Simulation summary

Calculations on polar orthorhombic HfO<sub>2</sub> (space group 29) with a cation-site Si fraction of 3.12% (stress-free cell, one SQS of composition Hf<sub>31</sub>SiO<sub>64</sub>, uniform +P to -P reversal, polar ↔ spacer layers) with r²SCAN (remark: not checked against measurements; another path to the same state is lower) yield an energy barrier to polarisation reversal, ΔE<sub>b</sub> of 39.9 meV per formula unit.
Calculations on Y,Ce-codoped polar orthorhombic (Pca2_1) Hf<sub>0.5</sub>Zr<sub>0.5</sub>O<sub>2</sub> with Y on 6.25% and Ce on 3.12% of the cation sites and compensating vacancies on 1.56% of the O sites (stress-free cell, one SQS of composition Zr<sub>15</sub>Hf<sub>14</sub>Y<sub>2</sub>CeO<sub>63</sub>, uniform +P to -P reversal, polar ↔ spacer layers) with LDA (remark: not checked against measurements) yield an energy barrier to polarisation reversal, ΔE<sub>b</sub> of 39.6 meV per formula unit, an energy of the switched state relative to the initial state, with the dopant sites unchanged of 22.6 meV per formula unit and a ferroelectric polarization P<sub>s</sub> along c, half of the total reversal 2P_s of 48.4 μC cm⁻².
Calculations on wurtzite AlN doped with 4.17% Gd on the cation sites (stress-free, one Al<sub>46</sub>Gd<sub>2</sub>N<sub>48</sub> SQS, homogeneous ferroelectric reversal along the path through the layered-hexagonal nonpolar reference) with r²SCAN (remark: not checked against measurements) yield an energy barrier to polarisation reversal, ΔE<sub>b</sub> of 244.3 meV per formula unit and an energy of the switched state relative to the initial state, with the dopant sites unchanged of 0.0 meV per formula unit.
With HSE06 on r²SCAN+rVV10 geometries, we obtain for polar orthorhombic HfO<sub>2</sub> (space group 29) with a cation-site C fraction of 3.12% (σ = 0, Hf<sub>31</sub>CO<sub>64</sub> SQS (one configuration), homogeneous P reversal through P4_2/nmc) (remark: not checked against measurements; the tetragonal structure is distorted) an energy barrier to polarisation reversal, ΔE<sub>b</sub> of 99.0 meV per formula unit.
With r²SCAN+rVV10, we obtain for the polar Pca2₁ phase of HfO<sub>2</sub> with 18.8 cat.% Lu and compensating vacancies on 4.69% of O sites (stress-free cell, one SQS of composition Hf<sub>26</sub>Lu<sub>6</sub>O<sub>61</sub>, uniform +P to -P reversal, polar ↔ spacer layers) (remark: not checked against measurements; the polar phase is strongly distorted; a more distorted form of the stress-free polar phase is lower) an energy barrier to polarisation reversal, ΔE<sub>b</sub> of 68.1 meV per formula unit, an energy of the switched state relative to the initial state, with the dopant sites unchanged of 66.0 meV per formula unit and a ferroelectric polarization P<sub>s</sub> along c, half of the total reversal 2P_s of 34.5 μC cm⁻².
With r²SCAN+rVV10, we obtain for polar Pca2₁ orthorhombic ZrO<sub>2</sub> (film orientation (111), biaxial strain +1%, switching mode uniform, path via tetragonal) (remark: not checked against measurements) an energy barrier to polarisation reversal, ΔE<sub>b</sub> of 38.5 meV per formula unit, a ferroelectric polarization P<sub>s</sub> along c, half of the total reversal 2P_s of 51.0 μC cm⁻² and a spontaneous polarization along the film normal of 29.4 μC cm⁻².
With LDA, we obtain for wurtzite AlN doped with 33.3% Sc on the cation sites ((0001) epitaxial film, biaxial strain of +3%, alloy modelled by one Al<sub>32</sub>Sc<sub>16</sub>N<sub>48</sub> SQS, spatially uniform P reversal passing through hexagonal BN-like layers) (remark: not checked against measurements) an energy barrier to polarisation reversal, ΔE<sub>b</sub> of 24.6 meV per formula unit and an energy of the switched state relative to the initial state, with the dopant sites unchanged of 1.2 meV per formula unit.
Calculations on wurtzite AlN doped with 27.1% Sc on the cation sites (zero pressure, single Al<sub>35</sub>Sc<sub>13</sub>N<sub>48</sub> SQS realization, lowest switching path found with all atoms free to move independently, 48 f.u.) with r²SCAN (remark: not checked against measurements) yield an energy barrier to polarisation reversal, ΔE<sub>b</sub> of 70.8 meV per formula unit.
Calculations on polar Pca2₁ orthorhombic Hf<sub>0.5</sub>Zr<sub>0.5</sub>O<sub>2</sub> (ε = -3% (biaxial), (001) film, Hf<sub>16</sub>Zr<sub>16</sub>O<sub>64</sub> SQS supercell, uniform P reversal, spacer and polar layers trading places) with PBEsol (remark: not checked against measurements) yield an energy barrier to polarisation reversal, ΔE<sub>b</sub> of 62.3 meV per formula unit and a ferroelectric polarization P<sub>s</sub> along c, half of the total reversal 2P_s of 63.9 μC cm⁻².
With r²SCAN+rVV10, we obtain for In,Ta-codoped polar orthorhombic ZrO<sub>2</sub> (Pca2₁) with 3.12% In and 3.12% Ta on the cation sites (zero pressure, single Zr<sub>30</sub>InTaO<sub>64</sub> SQS realization, lowest switching path found with all atoms free to move independently, 32 f.u.) (remark: not checked against measurements) an energy barrier to polarisation reversal, ΔE<sub>b</sub> of 38.1 meV per formula unit.
Calculations on wurtzite AlN doped with 8.33% Sc on the cation sites ((0001) film, +2% biaxial strain, one Al<sub>44</sub>Sc<sub>4</sub>N<sub>48</sub> SQS, lowest-barrier unconstrained switching path found, 48 f.u.) with HSE06 on r²SCAN+rVV10 geometries (remark: not checked against measurements) yield an energy barrier to polarisation reversal, ΔE<sub>b</sub> of 72.9 meV per formula unit.
Calculations on the polar Pca2₁ phase of ZrO<sub>2</sub> with 6.25 cat.% Cd and compensating vacancies on 3.12% of O sites (zero stress, one Zr<sub>30</sub>Cd<sub>2</sub>O<sub>62</sub> SQS supercell, coherent switching, oxygen moving across the cation planes, Pbcm pathway) with r²SCAN (remark: not checked against measurements) yield an energy barrier to polarisation reversal, ΔE<sub>b</sub> of 136.4 meV per formula unit, an energy of the switched state relative to the initial state, with the dopant sites unchanged of 0.2 meV per formula unit and a ferroelectric polarization P<sub>s</sub> along c, half of the total reversal 2P_s of 63.5 μC cm⁻².
Calculations on HfO<sub>2</sub>, polar orthorhombic Pca21 structure, O sublattice 3.12% vacant with no charge compensation ((001) film at 0% biaxial strain, Hf32O62 cell, lowest unconstrained path found for polarization reversal in 32 formula units) with r²SCAN+rVV10 (remark: not checked against measurements; a path that begins at a vacancy wasn't tried) yield an energy barrier to polarisation reversal, ΔE<sub>b</sub> of 39.6 meV per formula unit.
Calculations on ZnO in the B4 (wurtzite) structure ((0001) film biaxially strained by -1%, P reversal in 48 f.u., lowest path found, path unconstrained) with HSE06 on r²SCAN+rVV10 geometries (remark: not checked against measurements) yield an energy barrier to polarisation reversal, ΔE<sub>b</sub> of 64.0 meV per formula unit.
Calculations on Ga,Nb-codoped polar orthorhombic HfO<sub>2</sub> (Pca2₁) with 12.5% Ga and 12.5% Nb on the cation sites (stress-free cell, one SQS of composition Hf<sub>24</sub>Ga<sub>4</sub>Nb<sub>4</sub>O<sub>64</sub>, uniform +P to -P reversal, polar ↔ spacer layers) with PBEsol (remark: not checked against measurements) yield an energy barrier to polarisation reversal, ΔE<sub>b</sub> of 33.5 meV per formula unit, an energy of the switched state relative to the initial state, with the dopant sites unchanged of 12.2 meV per formula unit and a ferroelectric polarization P<sub>s</sub> along c, half of the total reversal 2P_s of 44.8 μC cm⁻².
Calculations on wurtzite AlN doped with 16.7% Sc on the cation sites ((0001) film, -3% biaxial strain, one Al<sub>40</sub>Sc<sub>8</sub>N<sub>48</sub> SQS, lowest-barrier unconstrained switching path found, 48 f.u.) with HSE06 on r²SCAN+rVV10 geometries (remark: not checked against measurements) yield an energy barrier to polarisation reversal, ΔE<sub>b</sub> of 80.0 meV per formula unit.
Calculations on polar orthorhombic Hf<sub>0.5</sub>Zr<sub>0.5</sub>O<sub>2</sub> (space group 29) with a cation-site Ti fraction of 9.38% (stress-free cell, one SQS of composition Zr<sub>15</sub>Hf<sub>14</sub>Ti<sub>3</sub>O<sub>64</sub>, uniform +P to -P reversal, polar ↔ spacer layers) with r²SCAN (remark: not checked against measurements; another path to the same state is lower) yield an energy barrier to polarisation reversal, ΔE<sub>b</sub> of 37.2 meV per formula unit.
Calculations on wurtzite AlN doped with 41.7% Sc on the cation sites ((0001) epitaxial film, biaxial strain of -3%, alloy modelled by one Al<sub>28</sub>Sc<sub>20</sub>N<sub>48</sub> SQS, spatially uniform P reversal passing through hexagonal BN-like layers) with r²SCAN+rVV10 (remark: not checked against measurements) yield an energy barrier to polarisation reversal, ΔE<sub>b</sub> of 398.2 meV per formula unit and an energy of the switched state relative to the initial state, with the dopant sites unchanged of -2.7 meV per formula unit.
Calculations on polar orthorhombic ZrO<sub>2</sub> (space group 29) with a cation-site Ce fraction of 6.25% ((111) film, -2% biaxial strain, one Zr<sub>30</sub>Ce<sub>2</sub>O<sub>64</sub> SQS, lowest-barrier unconstrained switching path found, 32 f.u.) with HSE06 on r²SCAN+rVV10 geometries (remark: not checked against measurements) yield an energy barrier to polarisation reversal, ΔE<sub>b</sub> of 14.9 meV per formula unit.
Calculations on La,Ce-codoped polar orthorhombic (Pca2_1) ZrO<sub>2</sub> with La on 6.25% and Ce on 3.12% of the cation sites and compensating vacancies on 1.56% of the O sites (zero stress, one Zr<sub>29</sub>La<sub>2</sub>CeO<sub>63</sub> SQS supercell, coherent switching, oxygen moving across the cation planes, Pbcm pathway) with LDA (remark: not checked against measurements) yield an energy barrier to polarisation reversal, ΔE<sub>b</sub> of 122.5 meV per formula unit, an energy of the switched state relative to the initial state, with the dopant sites unchanged of -0.5 meV per formula unit and a ferroelectric polarization P<sub>s</sub> along c, half of the total reversal 2P_s of 69.3 μC cm⁻².
With r²SCAN+rVV10, we obtain for polar orthorhombic Hf<sub>0.5</sub>Zr<sub>0.5</sub>O<sub>2</sub> (space group 29) with a cation-site Ti fraction of 6.25% ((111) film, +1% biaxial strain, one Hf<sub>15</sub>Zr<sub>15</sub>Ti<sub>2</sub>O<sub>64</sub> SQS, lowest-barrier unconstrained switching path found, 32 f.u.) (remark: not checked against measurements) an energy barrier to polarisation reversal, ΔE<sub>b</sub> of 46.5 meV per formula unit.
Calculations on polar orthorhombic ZrO<sub>2</sub> (space group 29) with a cation-site Si fraction of 6.25% ((111) film, +1% biaxial strain, one Zr<sub>30</sub>Si<sub>2</sub>O<sub>64</sub> SQS, lowest-barrier unconstrained switching path found, 32 f.u.) with PBEsol (remark: not checked against measurements; the polar phase is strongly distorted; the path passes a structure below both polar states) yield an energy barrier to polarisation reversal, ΔE<sub>b</sub> of 6.7 meV per formula unit.
Calculations on the polar Pca2₁ phase of HfO<sub>2</sub> with 6.25 cat.% Sc and compensating vacancies on 1.56% of O sites ((001)-oriented film at -3% epitaxial strain, biaxial, one Hf<sub>30</sub>Sc<sub>2</sub>O<sub>63</sub> special quasirandom structure, uniform switching through the Pbcm phase, oxygen ions passing through the cation planes) with HSE06 on r²SCAN+rVV10 geometries (remark: not checked against measurements) yield an energy barrier to polarisation reversal, ΔE<sub>b</sub> of 138.9 meV per formula unit.
With LDA, we obtain for polar orthorhombic Hf<sub>0.5</sub>Zr<sub>0.5</sub>O<sub>2</sub> (space group 29) with a cation-site Ti fraction of 18.8% (zero stress, one Hf<sub>13</sub>Zr<sub>13</sub>Ti<sub>6</sub>O<sub>64</sub> SQS supercell, coherent switching, oxygen moving across the cation planes, Pbcm pathway) (remark: not checked against measurements) an energy barrier to polarisation reversal, ΔE<sub>b</sub> of 100.8 meV per formula unit, an energy of the switched state relative to the initial state, with the dopant sites unchanged of -1.4 meV per formula unit and a ferroelectric polarization P<sub>s</sub> along c, half of the total reversal 2P_s of 67.6 μC cm⁻².